[LDA] ZrTaAlC (P63mc, No. 186) (remark: doubtful: it includes the strain energy of another functional's geometry): formation energy per atom = -0.67 eV atom⁻¹
[HSE06] CaYRh4Sn2 (P-6m2, No. 187) (remark: doubtful: it includes the strain energy of another functional's geometry): formation energy per atom = -0.79 eV atom⁻¹
[LDA] Mn4Rh3AuSb4 (P-43m) (remark: doubtful: it includes the strain energy of another functional's geometry): formation energy per atom = -0.01 eV atom⁻¹
[r²SCAN] Hf6CO2 (P-31m, No. 162): formation energy per atom = -1.47 eV atom⁻¹
[revTPSS] Hf3ZrO8 (I-42m, No. 121) (remark: doubtful: it includes the strain energy of another functional's geometry): formation energy per atom = -3.51 eV atom⁻¹
[r²SCAN] La3YSc4Pt8 (I4/mmm, No. 139): formation energy per atom = -1.22 eV atom⁻¹
[r²SCAN] HfPdNi (I4mm, No. 107): formation energy per atom = -0.60 eV atom⁻¹
[revTPSS] NbMoCuAl3 (P63mc, No. 186) (remark: doubtful: it includes the strain energy of another functional's geometry): formation energy per atom = -0.33 eV atom⁻¹
[r²SCAN] LaY5P2As4 (C2/m, No. 12): formation energy per atom = -1.84 eV atom⁻¹
[PBEsol] LaAu2ZnAl2 (P-3m1, No. 164): formation energy per atom = -0.57 eV atom⁻¹
[r²SCAN] MgMoSe4 (P2/c, No. 13): formation energy per atom = -0.56 eV atom⁻¹
[r²SCAN] trivanadium tetrasulfide (C2/m, No. 12): formation energy per atom = -1.22 eV atom⁻¹